Formula & Case & Method & Remark & Optical charge-transition level from charge +1 to 0, relative to the 4H-SiC VBM [eV] & Ionic relaxation energy in charge state 0 after a vertical transition from charge state +1 [eV] & Optical charge-transition level from charge 0 to +1, relative to the 4H-SiC VBM [eV] & Ionic relaxation energy in charge state +1 after a vertical transition from charge state 0 [eV] & Configuration coordinate displacement ΔQ for the +1/0 transition [amu^½ Å] \\
\hline
a Si dangling bond (backed by two C and one N) near the interface of nitrided SiO2 on 4H-SiC(11-20) & 0.7 Å into the 4H-SiC from interface 1 & DFT-HSE06 & one site in one model; this method failed its lab check & 2.39 & 1.00 & 0.39 & 1.00 & 1.9 \\